DFT results

When rhombohedral Al4C3 (+3.38% [0001]/[11-20] shear strain) is calculated with DFT-r2SCAN, the harmonic mean of the directional hole effective masses is 0.738 m_e, the E(ε) − E(0) is 4.738 meV per atom and the shear stress σs is 3.939 GPa.
When ZrPtS4 in P2/m (+2% biaxial strain in the (100) plane) is calculated with DFT (LDA), the harmonic mean of the directional hole effective masses is 0.685 m_e.
We ran M11-L on CaSbO3 in #12 and found that its harmonic mean of the directional hole effective masses is 1.196 m_e.
When ordered In0.4Al0.6As0.2P0.8 in #160 (+0.8% (0001) biaxial strain) is calculated with DFT-r2SCAN, the harmonic mean of the directional hole effective masses is 0.295 m_e, the E(ε) − E(0) is 1.515 meV per atom and the half-trace of the in-plane stress tensor (compression negative) is 1.304 GPa.